Calculated properties

- IrAgCu$_{2}$Al$_{4}$ in No. 156: PET-OMat-S (machine-learned potential) bulk modulus 121 GPa
- Cd4Zn4S7Se in P3m1: PBEsol bulk modulus 66 GPa
- Sn3Ge6Si in R3m: PET-OMat-S (machine-learned potential) bulk modulus 50 GPa
- cubic Sr2Si in Fm-3m: PBEsol bulk modulus 31 GPa
- ZrMoSiGe in No. 25: PBEsol bulk modulus 153 GPa
- Ag$_{2}$GaAlO$_{4}$ in No. 51: PBEsol bulk modulus 163 GPa
- Ti2NbMg in P4/mmm: PBEsol bulk modulus 84 GPa
- Cd₂Hg₂SeSTe₂ in Pm: PBEsol bulk modulus 47 GPa
- Zr$_{3}$S$_{2}$Se$_{4}$ in No. 156: MACE-MPA-0+D3(BJ) (machine-learned potential) bulk modulus 35 GPa
- Co$_{2}$SnSi$_{2}$ in No. 164: PBEsol bulk modulus 161 GPa
- orthorhombic CMoNTi$_3$ in Imm2: MACE-MPA-0 (machine-learned potential) bulk modulus 171 GPa
- HfScZn$_{2}$ in No. 225: PBEsol bulk modulus 104 GPa
- Hf$_{3}$TaN in No. 221: PET-OMAD-S (machine-learned potential) bulk modulus 157 GPa
- AlGaTe$_{2}$ in No. 8: rVV10 bulk modulus 25 GPa
- cotunnite-type barium hydride: PET-OMAD-S (machine-learned potential) bulk modulus 29 GPa
- GeBiSe3 in P-31m: rVV10 bulk modulus 29 GPa
- V3Te2 in I4/mmm: rVV10 bulk modulus 59 GPa
- GaAl$_{5}$P$_{3}$Bi$_{3}$ in No. 25: PBEsol bulk modulus 58 GPa
- In3AlAsSb3 in Cm: PBEsol bulk modulus 48 GPa
- Gd$_{3}$ScC in No. 221: r²SCAN bulk modulus 63 GPa
- CaPtAs$_{2}$O$_{8}$ in No. 12: SevenNet-l3i5+D3(BJ) (machine-learned potential) bulk modulus 68 GPa
- MgCd3SeTe3 in P3m1: HSEsol bulk modulus 45 GPa
- K$_{2}$MgGeSeS$_{3}$ in No. 8: PBEsol bulk modulus 27 GPa
- CaMgIn$_{4}$O$_{8}$ in No. 6: SevenNet-0+D3(BJ) (machine-learned potential) (remark: doubtful: it relaxed to a cell whose proportions differ from the given one's by over 8%) bulk modulus 100 GPa
- rhombohedral CsI$_2$In in R-3m: LDA bulk modulus 17 GPa
- SrCaAuBi in No. 216: PET-OMAD-S (machine-learned potential) bulk modulus 42 GPa
- Sr$_{2}$Cu$_{2}$HfSe$_{5}$ in No. 12: PBEsol bulk modulus 53 GPa
- CaMgLaWO$_{6}$ in No. 8: PBEsol bulk modulus 140 GPa
- Ni$_{2}$CuAl$_{3}$ in No. 65: PBEsol bulk modulus 160 GPa
- AlGa$_{3}$Sb$_{3}$As in No. 6: SevenNet-l3i5 (machine-learned potential) bulk modulus 41 GPa
- MnAg2 in P4/nmm: r²SCAN (remark: not the ground state) bulk modulus 69 GPa
- Cu$_{3}$PtCd$_{8}$ in No. 221: HSE06 bulk modulus 62 GPa